Task: estimate the PBEsol result for TaNbPd6 (space group P-6m2, hexagonal) (-2% (11-20) biaxial strain).
Answer: D(E) averaged from about 0.2 eV below to about 0.2 eV above EF 0.554 states/eV per atom, elastic strain energy 15.73 meV atom⁻¹ and average in-plane normal stress (+ tensile, − compressive) -8.420 GPa

Q: What does PBEsol give for SrCaO4 (space group C2)?
A: The K0 is 87 GPa.

Task: estimate the HSE06 result for Pb2Hg2S3Te (space group R3m, rhombohedral).
Answer: D_calc 6.619 g cm⁻³, average nearest-neighbor distance 2.710 Å, unit cell dimension a 4.258 Å, c-axis length 49.81 Å and ⟨dNN⟩ (Hg site, 4-fold coordination) 2.596 Å

Task: estimate the MACE-MPA-0 (machine-learned potential) result for Ba4BiO6 (space group R-3c, rhombohedral).
Answer: frequency of the lowest Γ-point optical mode (negative values denote imaginary frequencies) -133.2 cm⁻¹

Task: estimate the EAM (force field) result for Fe2Co9Pd (space group P3m1).
Answer: K0 168 GPa

Q: What does SevenNet-0 (machine-learned potential) give for MgAg2Zn6 (space group C2/m, monoclinic)?
A: The cell volume per atom is 16.5 Å^3/atom.

Q: What does SevenNet-0 (machine-learned potential) give for Au2CuSn (space group R3m, rhombohedral)?
A: The cell volume per atom is 19.7 Å^3/atom.

Task: estimate the r2SCAN result for Na3Ba3Sb2Bi (space group P-62m, hexagonal).
Answer: θD from the mean sound velocity 201.7 K

Task: estimate the PBEsol result for a 2D form of GeBiGaTe4 (remark: doubtful).
Answer: WF 4.67 eV

Q: What does r²SCAN+D3(BJ) give for ErSeI (space group Pmmn, orthorhombic) (remark: not the ground state; doubtful: the cells may be in different spin or electronic states, so their differences needn't come from the stated change)?
A: The formation energy from the elements is -2.05 eV/atom.

Q: What does PET-OMAD-S (machine-learned potential) give for PtPdSi (space group F-43m, cubic)?
A: The θD from the mean sound velocity is 250.1 K.

Task: estimate the LAK result for LiCa2AgCl6 (space group R3, rhombohedral).
Answer: average electron effective mass 0.52 m_e